DFT results

Task: estimate the SevenNet-0 (machine-learned potential) result for monoclinic MgSbSe2Br (space group No. 12).
Answer: lowest zone-center optical phonon frequency (negative if imaginary) 27.33 1/cm

Task: estimate the PET-OMat-S (machine-learned potential) result for tetragonal Y3Ru2Zn (space group No. 123).
Answer: lowest zone-center optical phonon frequency (negative if imaginary) 62.78 1/cm

Task: estimate the MACE-MPA-0 (machine-learned potential) result for tetragonal MgSc3Pd2 (space group No. 123).
Answer: lowest zone-center optical phonon frequency (negative if imaginary) 71.47 1/cm

Q: What does PET-OMAD-S (machine-learned potential) give for rhombohedral Y4AuCu2Zn (space group No. 166)?
A: The lowest zone-center optical phonon frequency (negative if imaginary) is 54.09 1/cm.

Q: What does PET-OMAD-S (machine-learned potential) give for LaY4Se5 (space group R-3m)?
A: The lowest zone-center optical phonon frequency (negative if imaginary) is 58.48 1/cm.

Task: estimate the DFT-PBEsol result for tetragonal Cu8Si (space group No. 139).
Answer: lowest zone-center optical phonon frequency (negative if imaginary) 134.3 1/cm

Task: estimate the SevenNet-l3i5 (machine-learned potential) result for tetragonal LaSc2Ni (space group No. 123).
Answer: lowest zone-center optical phonon frequency (negative if imaginary) 25.09 1/cm

Task: estimate the DFT-PBEsol result for monoclinic Ba3Au4Cu2 (space group No. 12).
Answer: lowest zone-center optical phonon frequency (negative if imaginary) 39.51 1/cm

Q: What does DFT-r2SCAN give for rhombohedral V7Fe6 (space group No. 166) (remark: doubtful)?
A: The lowest zone-center optical phonon frequency (negative if imaginary) is 121.1 1/cm.

Task: estimate the DFT-PBEsol result for tetragonal MgZrZn2 (space group No. 123).
Answer: lowest zone-center optical phonon frequency (negative if imaginary) 129.1 1/cm

Task: estimate the BEEF-vdW result for tetragonal Ta2AuAl (space group No. 123).
Answer: lowest zone-center optical phonon frequency (negative if imaginary) 84.78 1/cm

Q: What does DFT-PBEsol give for LiBi3O4At2 (space group Amm2)?
A: The lowest zone-center optical phonon frequency (negative if imaginary) is 46.40 1/cm.

Q: What does SevenNet-l3i5 (machine-learned potential) give for Rb2MgCdF6 (space group Fm-3m)?
A: The lowest zone-center optical phonon frequency (negative if imaginary) is 69.85 1/cm.

Q: What does SevenNet-l3i5 (machine-learned potential) give for tetragonal Sc4BBi2 (space group No. 139)?
A: The lowest zone-center optical phonon frequency (negative if imaginary) is 58.87 1/cm.

Task: estimate the PET-MAD-S 1.6 (machine-learned potential) result for monoclinic Sn2Si5 (space group No. 12).
Answer: lowest zone-center optical phonon frequency (negative if imaginary) 62.19 1/cm

Task: estimate the EAM (force field) result for cubic FeW3 (space group No. 225).
Answer: lowest zone-center optical phonon frequency (negative if imaginary) 188.9 1/cm